Computed values

With r²SCAN+rVV10, we obtain for the band of the Si-O stretch of O bonded to Hf and Si (mixed with the motion of the slab's own bonds; Hf-O stretch of O bonded to Hf and Si; one mode per cell) at the reacting site after the step O-H* + HfCl4 → O-HfCl3* + HCl on amorphous SiO2 with 4.1 OH/nm² (1.5 nm² surface cell) (remark: not checked against measurements; one small patch, and a learned potential made the glass; the product may have lower forms) an out-of-plane IR intensity per cell of 340 km/mol.
Calculations on the band of the Si-C stretch of CH3 bonded to Si (mixed with the wag of SiH2 bonded to C and Ge; one mode per cell) at the reacting site after the step SiH3CH3(g) → SiH2CH3* + H* (at the two atoms of one dimer (bare Si and bare Ge)) on Si(001)-2×1 surface without adsorbates (2.4 nm² surface cell) with DFT-PBEsol (remark: not checked against measurements; the product may have lower forms; rough, from few k-points) yield an IR intensity per cell summed over both in-plane directions of 18 km/mol.
With r²SCAN+rVV10, we obtain for the band of the rock of CH3 bonded to N (mixed with the bend of OH bonded to two Al; the 2nd highest in wavenumber of 3 such; 2 modes per cell) at the reacting site after the step O-H* + SiMe2(NMe2)2 → O-SiMe2(NMe2)* + HNMe2 on hydroxylated α-Al2O3(0001), with 15.3 bridging OH per nm² (1.4 nm² cell) (remark: not checked against measurements; the product may have lower forms) an out-of-plane IR intensity per cell of 2.6 km/mol.
Calculations on the band of the bend of OH bonded to Al (mixed with the Al-O stretch of OH bonded to Al; 6 modes per cell) on (OH + H)/AlN(10-10) at full coverage (one OH atop each surface Al, one H atop each surface N) (0.9 nm² surface cell) with r²SCAN+rVV10 (remark: not checked against measurements) yield an out-of-plane IR intensity per cell of 80 km/mol.
Calculations on the band of the skeletal bend at B bonded to two F and Ru (the higher in wavenumber of 2 such; one mode per cell) at the reacting site before the step F* + BF2* → BF3 (earlier: BF3 dissociates at its bond to F) on bare Ru(0001) (1.0 nm² cell) with rev-vdW-DF2 (remark: not checked against measurements) yield an out-of-plane IR intensity per cell of 11 km/mol.
With DFT-PBEsol, we obtain for the band of the rock of CH3 bonded to Si (the highest in wavenumber of 3 such; 3 modes per cell) at the reacting site after the step Ge-H* + SiMe3(NMe2) → Ge-SiMe3* + HNMe2 on H–Ge(100)(2×1) with one Ge–H bond per dimer atom (1.3 nm² surface cell) (remark: not checked against measurements; the product may have lower forms; rough, from few k-points) an IR intensity per cell summed over both in-plane directions of 250 km/mol.
Calculations on the band of the Si-N stretch of NH bonded to Hf and Si (mixed with the motion of the slab's own bonds; one mode per cell) at the reacting site after the step N-H* + Hf(MeCp)2Me(OMe) → N-Hf(MeCp)2(OMe)* + CH4 on (0001) surface of β-Si3N4 bearing 6.0 NH2 and 6.0 NH per square nanometer (1.5 nm² surface cell) with rev-vdW-DF2 (remark: not checked against measurements; the product may have lower forms) yield an out-of-plane IR intensity per cell of 83 km/mol.
Calculations on the band of the Hf-O stretch of OH bonded to Hf (one mode per cell) at the reacting site after the step O-H* + HfI4 → O-HfI3* + HI on hydroxylated (-111) surface of monoclinic HfO2 with 2.3 terminal OH/nm² and 2.3 bridging OH/nm² (1.3 nm² surface cell) with DFT-PBEsol (remark: not checked against measurements; the product may have lower forms) yield an out-of-plane IR intensity per cell of 8.1 km/mol.